First-principles data

[PBEsol] CuHgInTe3 (Cm, no. 8): G_H = 18.05 GPa, E_Hill = 48.06 GPa, Poisson's ratio from the Hill-averaged bulk and shear moduli = 0.331, longitudinal wave speed c_L in a polycrystal = 3.248 km s⁻¹, transverse wave speed c_T in a polycrystalline solid = 1.633 km s⁻¹, Debye characteristic temperature from elastic data = 173.3 K
[SevenNet-0 (machine-learned potential)] CsAlC2S3O3 (P1): G_H = 14.31 GPa, E_Hill = 35.77 GPa, Γ-point frequency of the computational cell's topmost phonon branch = 1353 cm^-1, Poisson's ratio from the Hill-averaged bulk and shear moduli = 0.249, longitudinal wave speed c_L in a polycrystal = 3.959 km s⁻¹, transverse wave speed c_T in a polycrystalline solid = 2.288 km s⁻¹
[PBEsol] Ga2SeTe2 (Imm2): G_H = 17.60 GPa, E_Hill = 43.42 GPa, Poisson's ratio from the Hill-averaged bulk and shear moduli = 0.234, longitudinal wave speed c_L in a polycrystal = 3.048 km s⁻¹, transverse wave speed c_T in a polycrystalline solid = 1.797 km s⁻¹
[r2SCAN] CsLaS2 (P63/mmc, no. 194): G_H = 21.18 GPa, E_Hill = 53.78 GPa, elastic tensor component C11 = 71.18 GPa, elastic tensor component C12 = 26.42 GPa, elastic tensor component C13 = 22.37 GPa
[PET-OMAD-S (machine-learned potential)] AgAsBa (P-6m2, no. 187): G_H = 26.64 GPa, E_Hill = 67.64 GPa, elastic tensor component C11 = 106.0 GPa, elastic tensor component C12 = 40.61 GPa, elastic tensor component C13 = 23.15 GPa, elastic tensor component C33 = 69.50 GPa
[WC] CLiTl (F-43m, no. 216): G_H = 57.84 GPa, E_Hill = 140.6 GPa, elastic tensor component C11 = 188.4 GPa, elastic tensor component C12 = 29.14 GPa, elastic tensor component C44 = 46.60 GPa, Poisson's ratio from the Hill-averaged bulk and shear moduli = 0.215
[PET-OMat-S (machine-learned potential)] HfMg3Pd4 (P4/mmm, no. 123): G_H = 20.67 GPa, E_Hill = 57.77 GPa, elastic tensor component C11 = 97.50 GPa, elastic tensor component C12 = 91.12 GPa, elastic tensor component C13 = 90.94 GPa, elastic tensor component C33 = 101.9 GPa
[WC] AgCs2H6Rh (P-3m1, no. 164): G_H = 9.49 GPa, E_Hill = 25.01 GPa, elastic tensor component C11 = 32.94 GPa, elastic tensor component C12 = 14.04 GPa, elastic tensor component C13 = 2.11 GPa
[MACE-MPA-0+D3(BJ) (machine-learned potential)] Hf2I6O3Th (Cm, no. 8): G_H = 12.28 GPa, E_Hill = 33.12 GPa, Γ-point frequency of the computational cell's topmost phonon branch = 479.4 cm^-1, ΔE_mix vs. R3m ThOI2 and R3m HfOI2 = 35.78 meV/atom, Poisson's ratio from the Hill-averaged bulk and shear moduli = 0.348
[PET-MAD-S 1.6 (machine-learned potential)] AuHf2Mo (P4/mmm, no. 123): G_H = 56.15 GPa, E_Hill = 148.5 GPa, elastic tensor component C11 = 211.3 GPa, elastic tensor component C12 = 125.3 GPa, elastic tensor component C13 = 93.07 GPa, elastic tensor component C33 = 208.7 GPa
[MACE-MPA-0+D3(BJ) (machine-learned potential)] AsCoO4 (C2/m, no. 12): G_H = 41.02 GPa, E_Hill = 104.4 GPa, Poisson's ratio from the Hill-averaged bulk and shear moduli = 0.272
[PET-MAD-S 1.6 (machine-learned potential)] F6In2MgZn (Fm-3m, no. 225): G_H = 32.80 GPa, E_Hill = 86.52 GPa, elastic tensor component C11 = 119.7 GPa, elastic tensor component C12 = 59.55 GPa, elastic tensor component C44 = 34.76 GPa, Poisson's ratio from the Hill-averaged bulk and shear moduli = 0.319
[PET-OMat-S (machine-learned potential)] MoNi2Al3 (P4/mmm): G_H = 67.90 GPa, E_Hill = 179.6 GPa, elastic tensor component C11 = 234.0 GPa, elastic tensor component C12 = 137.9 GPa, elastic tensor component C13 = 147.5 GPa, elastic tensor component C33 = 192.4 GPa
[MACE-MPA-0 (machine-learned potential)] Y2Ag4GaSi3 (Amm2): G_H = 43.35 GPa, E_Hill = 111.7 GPa, Γ-point frequency of the computational cell's topmost phonon branch = 448.4 cm^-1, ΔE_mix vs. I4/mmm YAg2Si2 and I4/mmm YAg2Ga2 = -4.498 meV/atom, Poisson's ratio from the Hill-averaged bulk and shear moduli = 0.288, longitudinal wave speed c_L in a polycrystal = 4.682 km s⁻¹
[PBEsol] Hg3Mg2Se8Zn3 (P3m1, no. 156): G_H = 16.74 GPa, E_Hill = 45.47 GPa, elastic tensor component C11 = 75.00 GPa, elastic tensor component C12 = 43.15 GPa, elastic tensor component C13 = 37.71 GPa, elastic tensor component C33 = 95.02 GPa
[SevenNet-0 (machine-learned potential)] C2Hf4InLi (P-6m2, no. 187): G_H = 35.41 GPa, E_Hill = 94.51 GPa, elastic tensor component C11 = 181.3 GPa, elastic tensor component C12 = 67.62 GPa, elastic tensor component C13 = 62.51 GPa, elastic tensor component C33 = 124.6 GPa